According to r2SCAN+rVV10, NaScS2 (R-3m, No. 166) has an atomic volume of 20 A^3/atom. At the HSE06 hybrid DFT level, Cs3ScBr6 (R-3c, No. 167) shows a calculated Eg^dir of 4.74 eV and a bandgap calculated with spin–orbit coupling (SOC) of 4.63 eV.